Simulation summary

We ran rVV10 on In₃BN₂Sb₂ (Pm, #6) and found that its formation energy per atom is 0.04 eV/atom.

When CaTa₇O₉ (P4/mmm, #123) is calculated with PBEsol (remark: without LO-TO splitting), the ω_max(Γ) is 715 cm⁻¹.